According to rev-vdW-DF2, Al(iPr-amd)Cl2 adsorbed on Al-terminated NiAl(100) (iPr-amd: N,N'-diisopropylacetamidinate) has a shortest bond from adsorbate Al to surface Al of 2.54 Å, a shortest bond from adsorbate C to surface Al of 2.15 Å, a shortest bond from adsorbate N to surface Al of 2.02 Å, a shortest bond from adsorbate Cl to surface Al of 2.33 Å, a longest C-C bond length within the adsorbate of 1.54 Å and a Al-N bond length within the adsorbate of 2.02 Å.